DFT results

* V2FeNi3 in P4/mmm: PBEsol frequency of the lowest Γ-point optical mode (negative values denote imaginary frequencies) 116.5 1/cm
* KSrSb in P4/nmm: PET-OMAD-S+D3(BJ) (machine-learned potential) frequency of the lowest Γ-point optical mode (negative values denote imaginary frequencies) 41.04 1/cm
* LaSc3Se6 in Imm2: MACE-MPA-0+D3(BJ) (machine-learned potential) frequency of the lowest Γ-point optical mode (negative values denote imaginary frequencies) -45.51 1/cm
* EuNi2Ga in P63/mmc: SevenNet-l3i5 (machine-learned potential) frequency of the lowest Γ-point optical mode (negative values denote imaginary frequencies) 47.21 1/cm